DFT results

compound, case, functional, remark, activation barrier relative to the adsorbed state [eV], ETS relative to separated reactants [eV], energy barrier of the reverse step [eV], overall kinetic barrier (largest cumulative energy climb between any state and a later one) [eV]
"H-covered 4H-SiC(000-1) with bilayer steps, apart from the reacting sites", "reaction GeH4(g) → GeH3* + H* (dissociative adsorption; GeH3 goes to the C atom and H to the Si atom) at an atom of a step's edge and a top atom bonded to it (bare Si and bare C), surface cell area 2.62 nm²", ωB97M-V//r²SCAN+rVV10, r2SCAN+rVV10 missed its lab check on barriers, 0.39, -0.01, 3.03, 0.39
bare Si(001)-2×1 surface, "reaction SiHCl3(g) → SiCl3* + H* (dissociative adsorption) at neighbouring atoms of two dimers in one row (bare Si and bare Si), surface cell area 2.36 nm²", r²SCAN+rVV10, this method missed its lab check on barriers; the path was followed in a higher electronic state, 0.28, -0.13, 2.26, 0.28